formula; method; remark; result
cubic TiIr₃ (100)/stannite-type Cu₂CdSnTe₄ (001); r²SCAN+rVV10 with HSE06 band edges; this method failed a lab check: a barrier's change between two metals on one substrate; "n-type Schottky barrier 0.42 eV; p-type Schottky barrier 0.09 eV"
film of NiGe on SiGe (001); r²SCAN with HSE06 band edges; -; "n-type Schottky barrier 0.70 eV; p-type Schottky barrier 0.33 eV"
film of ScGa₂ on InAlAs₂ (001); r²SCAN with HSE06 band edges; this method failed its lab check; "n-type Schottky barrier 0.37 eV; p-type Schottky barrier 0.99 eV"
hexagonal NbN (10-10)/orthorhombic GeAsSe (001); r²SCAN+rVV10 with HSE06 band edges; this method failed a lab check: a barrier's change between two metals on one substrate; "n-type Schottky barrier 1.72 eV; p-type Schottky barrier 0.56 eV"
film of YPt₃ on AlGaAs₂ (110); r²SCAN with HSE06 band edges; this method failed its lab check; "n-type Schottky barrier 1.04 eV; p-type Schottky barrier 0.69 eV"
film of Yb on ZnO (10-10); r²SCAN with HSE06 band edges; this method failed its lab check; "n-type Schottky barrier -0.13 eV; p-type Schottky barrier 2.63 eV"
Au (111)/wolframite-type ZnWO₄ (010) interface; r²SCAN+rVV10 with HSE06 band edges; -; n-type Schottky barrier 1.45 eV
a-HfTiO₄/InAs gate stack; r²SCAN with hybrid band edges; "a learned potential made the glass; this method failed its lab check"; "conduction-band offset ΔEc (HfTiO₄ relative to InAs) 2.378 eV; valence-band offset ΔEv (hole barrier) 2.516 eV"
rhombohedral Bi (01-12)/bixbyite Lu₂O₃ (100); r²SCAN+rVV10 with HSE06 band edges; this method failed a lab check: a barrier's change between two metals on one substrate; "n-type Schottky barrier 2.31 eV; p-type Schottky barrier 3.41 eV"
film of ErAu₂ on AlGaN₂ (0001); r²SCAN with HSE06 band edges; "this method failed its lab check; 4f levels left out"; "n-type Schottky barrier 1.83 eV; p-type Schottky barrier 2.36 eV"
MgCu2-type ZrW₂ (100)/B1 CdO (100); r²SCAN+rVV10 with HSE06 band edges; this method failed a lab check: a barrier's change between two metals on one substrate; "n-type Schottky barrier -1.10 eV; p-type Schottky barrier 1.98 eV"
HfNi2Si2 on AlGaN2(000-1); r²SCAN with HSE06 band edges; this method failed its lab check; "n-type Schottky barrier 1.20 eV; p-type Schottky barrier 2.98 eV"
film of NiBi₂ on 4H-SiC (0001); r²SCAN with HSE06 band edges; this method failed its lab check; "n-type Schottky barrier 1.34 eV; p-type Schottky barrier 1.79 eV"
film of NiZn on BAs (001); r²SCAN with HSE06 band edges; this method failed its lab check; "n-type Schottky barrier 1.38 eV; p-type Schottky barrier 0.38 eV"
film of NiAs₂ on Cd₂SeTe (110); r²SCAN with HSE06 band edges; this method failed its lab check; "n-type Schottky barrier 0.16 eV; p-type Schottky barrier 0.94 eV"
orthorhombic NiGe (011)/orthorhombic MgGeN₂ (100); r²SCAN+rVV10 with HSE06 band edges; this method failed a lab check: a barrier's change between two metals on one substrate; "n-type Schottky barrier 1.67 eV; p-type Schottky barrier 2.49 eV"